First-principles data

compound & space group & theory & remark & energy of mixing from MgLaNO and MgLaNS in the Pmc21 structure [meV/atom] \\
\hline
Mg4La4N4SO3 & Cm & vdW-DF2 & doubtful: it includes the strain energy of another functional's geometry & 68.37 \\
Mg2La2N2SO & Pm & vdW-DF2 & doubtful: it includes the strain energy of another functional's geometry & 61.77 \\